Calculated properties

compound & system & method & remark & result \\
\hline
4H-silicon carbide & B–Mg complex (B_C–Mg_Si), 4H polytype, charge 0, spin 1/2, on the hexagonal site of Si and the quasi-cubic site of C, about C1 symmetry, nucleus: C with 4 Si at 1.88 to 1.89 Å, 2.9 Å from the atom with the most spin & hybrid DFT (HSE06) & this charge is never the stable one & carbon-13 contact hyperfine coupling 11.9 MHz; dipolar ¹³C hyperfine coupling constant T (A∥ = a_iso + 2T) 6.50 MHz; spin density integrated over the atom's Voronoi cell 0.058 electrons; s-projected spin magnetization within the atom's PAW sphere 0.003 electrons; p-orbital spin population in the atom's PAW sphere 0.035 electrons \\
cubic diamond (carbon) & Mg–H complex (Mg_C–Hᵢ), charge 0, spin 1/2, about Cs symmetry, nucleus: C with 4 C at 1.52 to 1.55 Å, 2.27 Å from the atom with the most spin, mean of 4 alike & PBEsol on HSE06 geometries & - & carbon-13 contact hyperfine coupling 19.4 MHz; dipolar ¹³C hyperfine coupling constant T (A∥ = a_iso + 2T) 3.79 MHz; spin density integrated over the atom's Voronoi cell 0.028 electrons \\